{"formula": "TiCoSi", "sg": "P31m", "case": "Re substituting for Si (next to 6 Co and 3 Ti), 1 in 9", "xc": "LDA", "remark": "doubtful: it includes the strain energy of another functional's geometry", "substitution energy [eV]": 3.0}
{"formula": "PdAl2", "sg": "Fm-3m", "case": "point defect Ti_{Al}, 1/32 substitution", "xc": "MS1", "remark": "doubtful: it includes the strain energy of another functional's geometry", "substitution energy [eV]": 0.9}
{"formula": "ZrIr5P", "sg": "P4/mmm", "case": "Nb substituting for Zr, 1 in 4", "xc": "PBEsol+SOC", "substitution energy [eV]": 0.3}
{"formula": "hexagonal perovskite Ba5Ta4O15", "case": "point defect S_{O} (site 1 of 3), 1/15 substitution", "xc": "LDA", "remark": "doubtful: it includes the strain energy of another functional's geometry", "substitution energy [eV]": 4.2}
{"formula": "La6BiAs3Te2", "sg": "P-1", "case": "point defect K_{La} (next to 3 As, 2 Bi and 1 Te), 1/18 substitution", "xc": "HSE06", "substitution energy [eV]": 2.4}
{"formula": "RhNiP", "sg": "P4/nmm", "case": "point defect Cu_{Ni}, 1/8 substitution", "xc": "r²SCAN", "remark": "doubtful", "substitution energy [eV]": 1.1}
{"formula": "GeSi2", "sg": "P2/m", "case": "P substituting for Si (next to 2 Ge and 2 Si), 1 in 16", "xc": "LDA", "remark": "doubtful: it includes the strain energy of another functional's geometry", "substitution energy [eV]": 0.2}
{"formula": "Ba2Ru7O18", "sg": "P-1", "case": "point defect Al_{O} (site 3 of 9), 1/18 substitution", "xc": "MACE-MPA-0 (machine-learned potential)", "substitution energy [eV]": 0.2}
{"formula": "chalcopyrite CuGaSe2", "sg": "I-42d", "case": "S substituting for Se, 1 in 16", "xc": "r²SCAN", "substitution energy [eV]": -0.3}
{"formula": "NbPtB", "sg": "Cmcm", "case": "P substituting for B, 1 in 10", "xc": "r²SCAN", "substitution energy [eV]": 0.9}
{"formula": "Y4PtAl3", "sg": "Pmm2", "case": "point defect Ir_{Pt}, 1/4 substitution", "xc": "GGA-PBEsol", "substitution energy [eV]": 0.8}
{"formula": "Y2I3", "sg": "C2/m", "case": "point defect La_{Y} (9-fold site), 1/12 substitution", "xc": "HSE06+D3(BJ)", "substitution energy [eV]": 0.0}
{"formula": "AlB2P3", "sg": "P6_3mc", "case": "point defect Si_{B} (site 2 of 2), 1/16 substitution", "xc": "r2SCAN+D3(BJ)", "substitution energy [eV]": 1.3}
{"formula": "Hf3C2Si", "sg": "P63/mmc", "case": "Nb substituting for Hf (3-fold site), 1 in 18", "xc": "r2SCAN+D3(BJ)", "substitution energy [eV]": 0.7}
{"formula": "β-hafnium molybdate", "case": "point defect Zr_{Hf}, 1/4 substitution", "xc": "vdW-DF2", "remark": "doubtful: it includes the strain energy of another functional's geometry", "substitution energy [eV]": 0.2}
{"formula": "SnGe11", "sg": "R3", "case": "point defect Sb_{Sn}, 1/4 substitution", "xc": "r²SCAN", "remark": "doubtful", "substitution energy [eV]": 0.6}